Simulation summary

r²SCAN+rVV10 gives a C atom (bonded to 3 F and C; one of 2 alike) of intact adsorbed hexafluoroacetylacetone (enol) on hydroxylated hexagonal La$_2$O$_3$(0001) with a surface OH concentration of 10.0 × 10¹⁴ cm⁻² (areal coverage of 0.83 per square nanometer) (remark: one of several forms of this termination; the surface is metastable, as it has a lower form; a bond of the surface opens) a smallest bond length d(C–F) of 1.33 Å, a d$_{max}$(C–F) of 1.37 Å, a C–C bond length of 1.55 Å and a height z (z = 0 at the top heavy atom of the adsorbate-free surface) of 2.2 Å.